Simulation summary

| compound | space group | functional | remark | mixing energy relative to GaAlBP3 and GaAlBAs3 in the Imm2 structure [meV/atom] |
|---|---|---|---|---|
| Ga2Al2B2As5P | C2 | TPSSh | doubtful: it includes the strain energy of another functional's geometry | 9.463 |